Relaxed structures from a DFT study of an O vacancy near the interface of Al2SiO5 on GaN(0001)

They can include metastable forms and reference structures, such as a clean host or a free molecule. Learned potentials proposed many of the starting structures, and made any amorphous part.

A reaction's end (Al30Ga75H6N75O75Si15), relaxed in r2SCAN:
276
Lattice="11.4785 0 0 -0.4415 11.47 0 0.5053 -0.5656 23.5528" pbc="T T T"
N 3.578 0.922 0.032
N 7.225 8.6 0.043
N 0.985 10.132 0.044
N 0.459 1.665 0.072
N 2.684 3.964 0.084
N 8.061 5.551 0.082
N 10.274 7.847 0.066
N 9.373 10.87 0.082
Ga 8.45 0.722 0.506
Ga 5.376 1.491 0.498
Ga 3.622 7.532 0.53
Ga 7.558 3.732 0.553
Ga 4.494 4.514 0.583
Ga 1.407 5.299 0.625
Ga 9.865 6.004 0.61
Ga 6.679 6.823 0.623
Ga 5.836 9.827 0.56
Ga 2.81 10.551 0.59
Ga 2.236 2.194 0.691
Ga 10.676 3.008 0.651
Ga 0.579 8.327 0.659
Ga 8.924 9.079 0.722
Ga -0.339 11.377 0.722
N 8.463 0.688 2.486
N 5.39 1.445 2.481
N 7.589 3.741 2.52
N 3.608 7.562 2.532
N 5.839 9.881 2.528
N 2.286 2.194 2.617
N 10.682 2.982 2.597
N 4.501 4.499 2.556
N 1.419 5.296 2.58
N 9.817 6.04 2.57
N 6.712 6.81 2.582
N 0.555 8.334 2.593
N 8.938 9.101 2.639
N 2.751 10.619 2.555
N -0.352 11.379 2.639
Ga 6.707 0.186 3.171
Ga 3.638 0.926 3.196
Ga 8.903 2.469 3.175
Ga 5.824 3.229 3.164
Ga 2.741 4 3.196
Ga 11.136 4.769 3.214
Ga 8.036 5.527 3.179
Ga 4.936 6.29 3.173
Ga 1.878 7.062 3.232
Ga 10.266 7.817 3.229
Ga 7.146 8.593 3.203
Ga 4.073 9.34 3.175
Ga 0.999 10.116 3.236
Ga 9.343 10.898 3.225
Ga 0.522 1.703 3.251
N 6.716 0.185 5.135
N 8.92 2.467 5.134
N 5.827 3.234 5.126
N 8.04 5.528 5.14
N 4.94 6.296 5.135
N 4.069 9.355 5.143
N 3.627 0.936 5.158
N 0.534 1.701 5.198
N 2.736 3.994 5.156
N 11.14 4.762 5.161
N 1.865 7.066 5.18
N 10.262 7.833 5.178
N 7.15 8.597 5.157
N 0.985 10.126 5.186
N 9.36 10.896 5.171
Ga 11.57 -0.084 5.827
Ga 8.479 0.694 5.795
Ga 5.389 1.458 5.779
Ga 2.307 2.215 5.812
Ga 10.683 2.982 5.791
Ga 7.593 3.74 5.764
Ga 4.503 4.515 5.77
Ga 1.426 5.277 5.798
Ga 9.811 6.037 5.769
Ga 6.702 6.805 5.768
Ga 3.637 7.575 5.798
Ga 0.551 8.346 5.823
Ga 8.917 9.105 5.789
Ga 5.825 9.87 5.791
Ga 2.754 10.623 5.817
N 8.496 0.694 7.748
N 5.382 1.466 7.73
N 10.694 2.985 7.745
N 7.598 3.735 7.719
N 4.494 4.52 7.726
N 1.43 5.286 7.748
N 9.824 6.036 7.71
N 6.699 6.806 7.723
N 3.637 7.577 7.748
N 8.922 9.104 7.741
N 5.825 9.874 7.75
N 11.565 -0.085 7.793
N 2.304 2.213 7.786
N 0.562 8.365 7.777
N 2.75 10.622 7.784
Ga 6.718 0.2 8.349
Ga 8.046 5.536 8.302
Ga 10.26 7.824 8.338
Ga 3.639 0.929 8.409
Ga 0.522 1.706 8.398
Ga 8.934 2.479 8.381
Ga 5.818 3.258 8.353
Ga 2.743 4.016 8.4
Ga 11.147 4.769 8.364
Ga 4.935 6.291 8.395
Ga 1.882 7.069 8.395
Ga 7.155 8.588 8.369
Ga 4.071 9.339 8.435
Ga 9.35 10.873 8.422
Ga 0.99 10.148 8.46
N 8.063 5.547 10.227
N 6.721 0.229 10.277
N 8.95 2.494 10.35
N 5.809 3.281 10.299
N 11.163 4.769 10.318
N 1.882 7.08 10.337
N 10.281 7.806 10.262
N 7.153 8.578 10.319
N 3.645 0.925 10.382
N 0.509 1.705 10.366
N 2.726 4.024 10.376
N 4.921 6.276 10.355
N 4.079 9.319 10.398
N 9.319 10.861 10.405
N 0.985 10.184 10.468
Ga 5.415 1.48 10.917
Ga 2.295 2.214 10.893
Ga 7.592 3.799 10.855
Ga 9.815 6.044 10.858
Ga 6.71 6.78 10.871
Ga 0.538 8.345 10.901
Ga 5.855 9.894 10.923
Ga 11.498 -0.057 11.044
Ga 8.453 0.711 10.972
Ga 10.705 3.019 10.987
Ga 4.494 4.52 11.032
Ga 1.418 5.328 10.989
Ga 8.928 9.019 11.004
Ga 3.628 7.543 11.11
Ga 2.811 10.605 11.122
H 9.169 8.687 12.489
O 6.1 10.338 12.638
O 7.563 3.813 12.705
O 9.75 5.673 12.698
O 6.801 6.389 12.651
O 0.66 8.26 12.722
O 5.503 1.826 12.77
O 2.284 2.054 12.761
O 11.118 0.381 12.902
O 8.382 1.04 12.858
O 11.145 3.18 12.887
O 4.149 4.167 12.909
O 1.158 5.531 12.891
O 3.549 7.136 12.902
O 3.244 10.439 12.908
Al 7.149 2.234 13.416
Al 0.647 1.79 13.509
Al 11.109 4.859 13.513
Al 8.153 5.396 13.531
Al 3.928 2.273 13.574
Al 9.552 0.143 13.902
Al 2.192 6.668 13.859
O 8.272 9.972 14.05
Si 6.561 10.055 14.121
Al 6.247 7.02 14.228
Si 0.18 8.591 14.199
H 11.345 9.995 14.416
Si 2.983 10.882 14.426
Si 4.244 4.755 14.452
O 5.988 8.648 14.639
H 1.58 10.582 14.644
O 3.727 0.958 14.691
O 7.957 6.886 14.687
O 8.842 4.414 14.836
O 5.505 5.599 14.854
O 10.397 7.802 14.853
Al 8.744 8.41 14.977
O 7.147 2.407 15.085
O 4.108 3.263 15.131
O 2.913 5.49 15.098
O 1.296 7.695 15.057
O 6.636 -0.298 15.197
O 0.875 1.677 15.168
O 11.219 5.222 15.292
O 9.778 0.736 15.474
O 3.682 10.284 15.852
Si 9.783 4.737 16.04
Al 11.454 6.864 16.325
O 8.672 9.228 16.453
Al 1.109 0.852 16.604
Si 6.732 2.442 16.586
Al 5.707 -0.394 16.663
Al 3.736 2.338 16.694
O 0.795 10.575 16.796
O 5.387 1.502 16.853
O 10.095 3.354 16.894
Al 9.533 1.375 17.01
O 1.7 3.521 16.999
Al 2.705 5.021 16.967
O 9.636 6.083 16.97
O 6.627 3.892 17.231
O 2.746 0.97 17.291
O 1.395 6.22 17.327
Al 2.726 10.63 17.372
O 7.825 1.606 17.538
O 11.168 8.175 17.474
O 3.996 3.85 17.704
O 3.844 6.592 17.697
Al 11.684 3.264 17.77
O 6.67 6.772 17.752
O 6.565 10.105 17.779
O 11.324 1.397 17.899
Si 8.177 9.681 17.873
Si 0.432 9.464 17.951
Al 8.389 6.698 18.246
O 2.062 9.078 18.164
O 4.259 10.819 18.223
O 9.393 -0.306 18.264
Al 2.336 7.315 18.395
Si 5.271 6.881 18.531
Al 5.535 4.062 18.582
O 8.438 8.408 18.849
O 11.295 4.115 19.236
Al 5.455 10.042 19.228
O 11.341 10.272 19.193
Al 10.767 0.162 19.272
O 8.781 5.294 19.307
O 4.95 8.293 19.29
Al 7.539 1.716 19.398
O 9.164 2.534 19.483
O 6.191 2.801 19.631
O 5.337 5.557 19.55
Si 9.725 4.09 19.709
O 7.106 0.064 19.971
O 2.049 6.952 20.015
O 10.677 0.896 20.926
O 5.349 10.013 21.087
O 1.754 -0.365 21.325
O 1.403 2.563 21.307
O 10.085 3.819 21.334
O 2.312 4.722 21.295
O 9.38 7.279 21.308
O 6.343 7.474 21.342
O 8.037 9.835 21.349
O 7.648 1.964 21.354
O 4.596 2.607 21.412
O 2.908 9.026 21.359
Si 6.226 2.925 21.514
O 6.683 4.468 21.497
Al 5.645 5.858 21.499
O 0.292 6.035 21.476
Si 2.39 6.355 21.47
O 4.029 6.672 21.494
Al 4.593 8.424 21.512
O 0.209 8.661 21.45
Si 6.755 10.789 21.485
Al 9.42 2.133 21.555
Al 0.446 4.231 21.554
Al 7.919 8.116 21.693
Al 0.827 0.99 21.773
Al 3.037 3.205 21.789
Si 1.509 9.591 21.82
Si 10.866 7.319 21.862
H 4.031 0.36 22.564
H 8.53 4.996 22.615
H 9.882 10.228 22.616
N 7.172 -0.348 23.257
N 9.454 1.929 23.445
N 6.301 2.688 23.422
N 2.302 6.521 23.366
N 11.682 4.17 23.509
N 5.459 5.711 23.527
N 4.619 8.734 23.488

A reaction's end (Al30Ga75H6N75O75Si15), relaxed in HSE06:
276
Lattice="11.4785 0 0 -0.4415 11.47 0 0.5053 -0.5656 23.5528" pbc="T T T"
N 3.588 0.928 0.037
N 0.993 10.139 0.046
N 0.471 1.666 0.064
N 2.699 3.967 0.097
N 8.077 5.554 0.082
N 10.285 7.851 0.069
N 7.238 8.605 0.06
N 9.381 10.874 0.084
Ga 8.46 0.729 0.499
Ga 5.386 1.496 0.498
Ga 7.577 3.733 0.549
Ga 3.639 7.539 0.542
Ga 4.513 4.517 0.586
Ga 1.423 5.302 0.637
Ga 9.875 6.011 0.62
Ga 6.696 6.824 0.634
Ga 5.849 9.835 0.569
Ga 2.817 10.56 0.599
Ga 2.245 2.196 0.697
Ga 10.689 3.006 0.651
Ga 0.587 8.335 0.662
Ga 8.938 9.085 0.731
Ga -0.332 11.384 0.722
N 8.47 0.69 2.482
N 5.397 1.446 2.48
N 7.599 3.74 2.517
N 3.617 7.563 2.537
N 5.847 9.882 2.533
N 2.293 2.193 2.62
N 10.69 2.981 2.596
N 4.512 4.498 2.556
N 1.428 5.296 2.587
N 9.826 6.04 2.575
N 6.723 6.809 2.588
N 0.562 8.334 2.594
N 8.947 9.101 2.644
N 2.757 10.619 2.56
N -0.346 11.381 2.639
Ga 6.714 0.188 3.173
Ga 3.645 0.926 3.2
Ga 8.91 2.469 3.177
Ga 5.834 3.228 3.167
Ga 2.752 3.998 3.2
Ga 11.143 4.768 3.218
Ga 8.046 5.525 3.186
Ga 4.946 6.288 3.176
Ga 1.886 7.063 3.236
Ga 10.274 7.817 3.236
Ga 7.156 8.593 3.209
Ga 4.08 9.341 3.182
Ga 1.004 10.117 3.24
Ga 9.35 10.9 3.229
Ga 0.529 1.702 3.254
N 6.717 0.182 5.134
N 8.922 2.464 5.133
N 5.832 3.227 5.126
N 8.047 5.523 5.144
N 4.947 6.288 5.134
N 4.071 9.35 5.146
N 3.63 0.93 5.158
N 0.538 1.696 5.199
N 2.744 3.988 5.158
N 11.143 4.76 5.163
N 1.869 7.062 5.179
N 10.267 7.828 5.18
N 7.156 8.593 5.159
N 0.987 10.121 5.186
N 9.362 10.892 5.174
Ga 11.572 -0.089 5.831
Ga 8.478 0.69 5.795
Ga 5.388 1.453 5.786
Ga 2.312 2.208 5.815
Ga 10.685 2.978 5.788
Ga 7.595 3.736 5.77
Ga 4.512 4.509 5.776
Ga 1.433 5.272 5.796
Ga 9.816 6.037 5.78
Ga 6.707 6.8 5.771
Ga 3.643 7.564 5.798
Ga 0.556 8.34 5.825
Ga 8.924 9.098 5.796
Ga 5.83 9.865 5.79
Ga 2.754 10.618 5.822
N 8.485 0.688 7.744
N 5.37 1.456 7.737
N 10.691 2.977 7.738
N 7.593 3.731 7.724
N 4.504 4.509 7.728
N 1.435 5.275 7.743
N 9.826 6.038 7.723
N 6.702 6.797 7.721
N 3.643 7.556 7.741
N 8.928 9.091 7.749
N 5.828 9.864 7.744
N 11.561 -0.094 7.795
N 2.304 2.202 7.787
N 0.565 8.353 7.773
N 2.743 10.611 7.787
Ga 8.045 5.532 8.311
Ga 6.706 0.191 8.352
Ga 3.629 0.913 8.425
Ga 0.52 1.699 8.391
Ga 8.93 2.474 8.372
Ga 5.815 3.241 8.371
Ga 2.753 4.007 8.392
Ga 11.151 4.761 8.352
Ga 4.945 6.278 8.407
Ga 1.886 7.06 8.394
Ga 10.275 7.825 8.365
Ga 7.155 8.576 8.368
Ga 4.07 9.32 8.418
Ga 9.339 10.868 8.416
Ga 0.981 10.13 8.469
N 8.066 5.543 10.239
N 6.691 0.219 10.277
N 8.941 2.491 10.331
N 5.805 3.25 10.32
N 11.167 4.76 10.301
N 1.891 7.062 10.327
N 10.311 7.814 10.302
N 7.151 8.562 10.312
N 3.613 0.897 10.412
N 0.498 1.705 10.357
N 2.742 4.011 10.357
N 4.946 6.253 10.364
N 4.077 9.282 10.361
N 9.287 10.863 10.391
N 0.956 10.167 10.467
Ga 9.828 6.042 10.836
Ga 2.28 2.221 10.894
Ga 7.589 3.788 10.854
Ga 6.718 6.775 10.909
Ga 5.842 9.871 10.902
Ga 11.456 -0.047 11.021
Ga 8.418 0.72 10.959
Ga 5.381 1.456 10.951
Ga 10.687 3.017 10.967
Ga 1.434 5.306 10.954
Ga 0.58 8.327 10.979
Ga 8.917 9.021 11.004
Ga 4.499 4.505 11.062
Ga 3.64 7.516 11.116
Ga 2.809 10.541 11.107
H 9.096 8.682 12.494
O 5.991 10.281 12.624
O 7.549 3.835 12.701
O 9.795 5.691 12.682
O 6.87 6.427 12.703
H 1.874 0.125 12.771
O 8.249 1.094 12.817
O 5.388 1.785 12.822
O 2.186 2.199 12.761
O 1.004 8.25 12.784
O 10.942 0.479 12.857
O 11.069 3.208 12.872
O 4.188 4.17 12.912
O 1.185 5.481 12.853
O 3.578 7.051 12.882
O 3.262 10.216 12.879
H 0.905 11.102 12.955
Al 7.043 2.278 13.412
Al 0.546 1.827 13.498
Al 11.142 4.873 13.474
Al 8.209 5.436 13.486
Al 3.789 2.114 13.648
Al 2.178 6.648 13.793
Al 9.426 0.236 13.871
O 8.154 10.1 13.989
Si 6.465 10.043 14.106
Al 6.42 7.038 14.335
Si 0.77 8.948 14.252
Si 4.308 4.72 14.441
Si 2.757 10.542 14.371
O 3.265 0.683 14.533
O 10.675 9.104 14.513
O 8.221 7.103 14.597
O 5.959 8.63 14.672
O 5.59 5.569 14.844
Al 8.988 8.703 14.808
O 8.751 4.508 14.877
O 7.078 2.424 15.081
O 4.054 3.176 15.122
O 2.989 5.481 15.106
O 1.203 7.53 15.089
O 6.497 -0.292 15.151
O 0.743 1.72 15.167
O 11.202 5.258 15.255
O 9.666 0.804 15.444
O 3.565 10.206 15.836
Si 9.772 4.772 16.02
Al 0.133 6.755 16.417
O 8.688 9.284 16.383
Al 1.095 0.827 16.535
Al 5.639 -0.389 16.632
Si 6.661 2.438 16.581
O 0.814 10.553 16.72
O 5.295 1.517 16.83
Al 3.618 2.43 16.803
O 10.118 3.379 16.833
Al 9.486 1.382 17.002
O 1.814 3.494 16.965
Al 2.808 5.061 16.96
O 9.717 6.116 16.956
O 6.603 3.886 17.233
O 2.704 0.968 17.291
O 1.481 6.175 17.422
O 11.186 8.156 17.368
Al 2.7 10.632 17.361
O 7.769 1.614 17.529
Al 0.251 3.24 17.662
O 3.904 6.619 17.699
O 6.727 6.772 17.742
O 6.567 10.132 17.749
O 11.33 1.393 17.84
O 4.025 3.908 17.764
Si 8.183 9.712 17.797
Si 0.424 9.447 17.881
O 9.382 -0.261 18.224
Al 8.454 6.733 18.219
O 2.041 9.068 18.152
O 4.245 10.803 18.193
Al 2.42 7.334 18.446
Si 5.336 6.903 18.525
Al 5.58 4.095 18.613
O 8.481 8.449 18.776
O 11.332 4.091 19.12
O 11.317 10.267 19.103
Al 10.774 0.182 19.222
Al 5.474 10.062 19.205
O 8.854 5.306 19.264
O 4.992 8.312 19.266
Al 7.548 1.731 19.391
O 9.18 2.538 19.432
O 6.205 2.819 19.65
Si 9.789 4.082 19.638
O 5.389 5.597 19.559
O 7.106 0.081 19.975
O 2.076 6.971 20.051
O 10.702 0.907 20.886
O 5.353 10.023 21.073
O 1.742 -0.373 21.309
O 7.68 1.992 21.339
O 1.429 2.574 21.324
O 10.153 3.809 21.267
O 2.328 4.734 21.321
O 9.391 7.306 21.312
O 4.615 2.631 21.421
O 6.352 7.499 21.363
O 2.925 9.041 21.376
O 8.036 9.841 21.35
Al 9.452 2.145 21.53
Si 6.248 2.942 21.517
O 6.694 4.486 21.507
Al 5.665 5.88 21.52
O 0.3 6.037 21.481
Si 2.414 6.365 21.5
O 4.05 6.686 21.51
Al 4.609 8.443 21.543
O 0.226 8.658 21.453
Si 6.757 10.793 21.481
Al 0.474 4.239 21.598
Al 7.929 8.131 21.719
Al 0.84 0.996 21.761
Al 3.057 3.216 21.806
Si 1.518 9.593 21.825
Si 10.877 7.322 21.866
H 4.04 0.363 22.572
H 8.54 5.003 22.617
H 9.891 10.227 22.62
N 7.181 -0.341 23.252
N 9.473 1.934 23.427
N 6.321 2.691 23.419
N 2.317 6.528 23.377
N 11.693 4.176 23.526
N 5.475 5.719 23.539
N 4.63 8.745 23.504

A reaction's end (Al30Ga75H6N75O75Si15), relaxed in HSE06:
276
Lattice="11.4785 0 0 -0.4415 11.47 0 0.5053 -0.5656 23.5528" pbc="T T T"
N 3.573 0.922 0.041
N 0.453 1.664 0.078
N 2.678 3.962 0.095
N 8.054 5.548 0.092
N 10.269 7.846 0.078
N 7.219 8.594 0.058
N 0.98 10.132 0.056
N 9.366 10.867 0.089
Ga 8.444 0.72 0.506
Ga 5.371 1.489 0.499
Ga 3.615 7.53 0.531
Ga 7.553 3.728 0.553
Ga 4.489 4.511 0.586
Ga 1.402 5.301 0.628
Ga 9.857 6.003 0.618
Ga 6.671 6.817 0.63
Ga 5.831 9.825 0.564
Ga 2.805 10.552 0.597
Ga 2.23 2.192 0.697
Ga 10.67 3.006 0.65
Ga 0.575 8.327 0.665
Ga 8.918 9.077 0.729
Ga -0.346 11.377 0.726
N 8.458 0.687 2.487
N 5.386 1.444 2.483
N 7.585 3.738 2.522
N 3.604 7.562 2.535
N 5.834 9.88 2.531
N 2.282 2.193 2.622
N 10.677 2.981 2.597
N 4.497 4.498 2.559
N 1.415 5.296 2.584
N 9.812 6.039 2.576
N 6.707 6.808 2.588
N 0.55 8.333 2.598
N 8.933 9.1 2.645
N 2.747 10.618 2.56
N -0.357 11.379 2.643
Ga 6.703 0.185 3.172
Ga 3.634 0.925 3.198
Ga 8.899 2.468 3.175
Ga 5.82 3.228 3.164
Ga 2.737 3.999 3.195
Ga 11.132 4.768 3.213
Ga 8.031 5.525 3.181
Ga 4.93 6.289 3.173
Ga 1.874 7.062 3.233
Ga 10.262 7.817 3.232
Ga 7.141 8.592 3.204
Ga 4.069 9.339 3.177
Ga 0.994 10.116 3.238
Ga 9.339 10.898 3.226
Ga 0.516 1.703 3.251
N 6.713 0.185 5.136
N 8.917 2.466 5.133
N 5.824 3.233 5.126
N 8.036 5.527 5.14
N 4.936 6.296 5.136
N 4.065 9.355 5.143
N 3.625 0.936 5.159
N 0.531 1.701 5.197
N 2.734 3.994 5.155
N 11.137 4.761 5.159
N 1.862 7.066 5.18
N 10.259 7.833 5.178
N 7.146 8.598 5.157
N 0.983 10.127 5.186
N 9.357 10.896 5.172
Ga 11.567 -0.084 5.825
Ga 8.475 0.695 5.793
Ga 5.386 1.458 5.778
Ga 2.304 2.215 5.809
Ga 10.68 2.982 5.787
Ga 7.59 3.739 5.761
Ga 4.5 4.514 5.768
Ga 1.424 5.276 5.792
Ga 9.808 6.037 5.765
Ga 6.699 6.805 5.764
Ga 3.634 7.575 5.796
Ga 0.549 8.347 5.819
Ga 8.914 9.105 5.786
Ga 5.821 9.87 5.79
Ga 2.751 10.623 5.816
N 8.493 0.695 7.745
N 5.382 1.467 7.728
N 10.692 2.984 7.741
N 7.597 3.735 7.715
N 4.493 4.52 7.723
N 1.428 5.285 7.742
N 9.822 6.037 7.705
N 6.698 6.807 7.719
N 3.636 7.58 7.746
N 8.92 9.106 7.737
N 5.821 9.875 7.749
N 11.564 -0.084 7.79
N 2.303 2.214 7.781
N 0.56 8.367 7.772
N 2.749 10.624 7.782
Ga 6.716 0.2 8.347
Ga 5.817 3.259 8.348
Ga 8.045 5.536 8.294
Ga 10.258 7.825 8.328
Ga 3.638 0.932 8.404
Ga 0.522 1.707 8.392
Ga 8.932 2.48 8.376
Ga 2.741 4.016 8.392
Ga 11.146 4.769 8.354
Ga 4.934 6.292 8.387
Ga 1.879 7.068 8.385
Ga 7.152 8.59 8.361
Ga 4.067 9.342 8.435
Ga 9.349 10.875 8.415
Ga 0.989 10.149 8.455
N 8.063 5.546 10.217
N 10.281 7.807 10.25
N 6.721 0.231 10.275
N 8.951 2.496 10.344
N 5.811 3.284 10.293
N 11.163 4.768 10.305
N 4.923 6.278 10.347
N 1.879 7.077 10.324
N 7.151 8.579 10.311
N 3.648 0.93 10.375
N 0.513 1.707 10.361
N 2.724 4.024 10.367
N 4.076 9.322 10.4
N 9.32 10.866 10.396
N 0.985 10.187 10.464
Ga 7.593 3.8 10.85
Ga 9.816 6.044 10.842
Ga 5.418 1.485 10.913
Ga 2.297 2.216 10.889
Ga 6.713 6.78 10.86
Ga 0.538 8.344 10.888
Ga 5.856 9.896 10.918
Ga 11.498 -0.053 11.035
Ga 8.454 0.715 10.964
Ga 10.708 3.02 10.979
Ga 4.491 4.522 11.015
Ga 1.414 5.327 10.979
Ga 8.928 9.022 10.986
Ga 3.622 7.54 11.096
Ga 2.81 10.615 11.118
H 9.172 8.692 12.476
O 6.821 6.393 12.639
O 6.097 10.328 12.637
O 7.568 3.814 12.701
O 9.756 5.67 12.677
O 0.661 8.244 12.706
O 8.383 1.042 12.85
O 5.511 1.838 12.767
O 2.294 2.057 12.758
O 11.121 0.386 12.893
O 11.152 3.178 12.877
O 4.15 4.177 12.895
O 1.149 5.519 12.877
O 3.531 7.129 12.884
O 3.229 10.513 12.914
Al 7.158 2.239 13.42
Al 0.653 1.791 13.504
Al 11.1 4.855 13.51
Al 8.17 5.397 13.516
Al 3.938 2.295 13.562
Al 2.183 6.652 13.84
Al 9.558 0.152 13.893
O 8.285 9.978 14.033
Si 6.578 10.055 14.112
Al 6.273 7.021 14.214
Si 0.19 8.581 14.182
Si 4.25 4.772 14.434
H -0.069 9.994 14.402
Si 2.984 10.931 14.437
O 6.027 8.644 14.632
O 3.743 1.007 14.724
O 7.976 6.878 14.674
H 1.582 10.646 14.668
O 8.884 4.417 14.81
O 5.503 5.621 14.833
O 10.4 7.82 14.839
O 1.297 7.68 15.037
Al 8.746 8.412 14.963
O 7.181 2.404 15.092
O 4.149 3.282 15.11
O 2.911 5.479 15.084
O 6.652 -0.311 15.197
O 0.88 1.666 15.159
O 11.227 5.237 15.286
O 9.781 0.738 15.464
O 3.694 10.307 15.84
Si 9.798 4.745 16.034
Al 11.473 6.871 16.314
O 8.654 9.227 16.436
Al 1.141 0.892 16.615
Al 3.803 2.295 16.63
Si 6.766 2.432 16.593
Al 5.287 11.057 16.662
O 5.433 1.477 16.848
O 0.827 10.608 16.816
O 10.09 3.366 16.896
Al 9.548 1.349 17.007
O 1.653 3.53 17.001
Al 2.689 4.992 16.955
O 9.639 6.084 16.965
O 6.62 3.872 17.241
O 2.781 0.985 17.287
O 1.406 6.224 17.319
O 11.187 8.197 17.441
Al 2.737 10.637 17.363
O 7.855 1.61 17.555
O 3.987 3.812 17.668
O 3.851 6.573 17.701
Al 11.658 3.273 17.786
O 6.673 6.752 17.772
O 6.578 10.1 17.789
O 11.32 1.399 17.9
Si 0.455 9.472 17.942
Si 8.187 9.671 17.864
O 2.077 9.072 18.148
Al 8.394 6.688 18.243
O 4.273 10.801 18.212
O 9.411 -0.321 18.252
Al 2.349 7.306 18.391
Si 5.27 6.859 18.538
Al 5.511 4.038 18.576
O 8.455 8.398 18.83
Al 5.458 10.019 19.225
O 11.356 10.268 19.187
Al 10.776 0.152 19.27
O 11.289 4.112 19.258
O 8.793 5.299 19.312
O 4.955 8.275 19.288
Al 7.537 1.718 19.417
O 9.157 2.542 19.518
O 6.179 2.792 19.64
O 5.32 5.533 19.551
Si 9.724 4.095 19.728
O 7.117 0.06 19.986
O 2.051 6.95 20.013
O 10.68 0.895 20.92
O 5.347 10.001 21.079
O 1.748 -0.368 21.341
O 1.4 2.566 21.325
O 2.301 4.723 21.309
O 9.38 7.282 21.327
O 7.637 1.968 21.363
O 4.587 2.62 21.422
O 10.084 3.828 21.35
O 6.334 7.465 21.356
O 2.901 9.02 21.376
O 8.025 9.816 21.361
Al 9.416 2.137 21.548
Si 6.217 2.927 21.519
O 6.671 4.467 21.506
Al 5.63 5.852 21.509
O 0.306 6.046 21.492
Si 2.373 6.358 21.474
O 4.017 6.668 21.503
Al 4.586 8.418 21.526
O 0.205 8.663 21.468
Si 6.751 10.776 21.488
Al 0.444 4.234 21.571
Al 7.91 8.103 21.712
Al 0.823 0.99 21.779
Al 3.029 3.21 21.802
Si 1.505 9.59 21.835
Si 10.865 7.322 21.877
H 4.023 0.359 22.576
H 8.522 4.994 22.627
H 9.874 10.222 22.625
N 7.167 -0.353 23.258
N 9.449 1.925 23.443
N 6.295 2.686 23.428
N 2.297 6.522 23.373
N 11.676 4.172 23.521
N 5.451 5.709 23.536
N 4.613 8.734 23.497
